[DFT-r2SCAN] diffusion of the pair of substitutional S and a vacancy on Al sites along the Σ5 (210)[001] symmetric tilt grain boundary in L12 Al3Sc (remark: not checked against measurements): migration energy barrier in the [001] direction = 1.44 eV, migration energy barrier in the [1-20] direction = 1.53 eV, excess migration barrier over bulk for the easiest direction = 0.04 eV, migration barrier in the easiest direction minus the bulk's, plus the segregation energy = -2.30 eV